Calculated properties

r²SCAN predicts that S₂Sc₃Se₂ (C2/m) has a Δa/a (%) per 1% ΔV/V of 0.35, a per cent change in b-axis length for a unit-cell volume change of 1 per cent of 0.30 and a linear strain along c (%) per 1% increase in volume of 0.38. r²SCAN predicts that BaCa₂S₄Zn (Cmcm) has a Δa/a (%) per 1% ΔV/V of 0.29, a per cent change in b-axis length for a unit-cell volume change of 1 per cent of 0.31 and a linear strain along c (%) per 1% increase in volume of 0.40. r²SCAN gives CdCu₂S₃SeSi (Cm) a Δa/a (%) per 1% ΔV/V of 0.28, a per cent change in b-axis length for a unit-cell volume change of 1 per cent of 0.29 and a linear strain along c (%) per 1% increase in volume of 0.37. r2SCAN+rVV10 gives copper(I) azide (I4₁/amd) a Δa/a (%) per 1% ΔV/V of 0.55 and a linear strain along c (%) per 1% increase in volume of -0.09.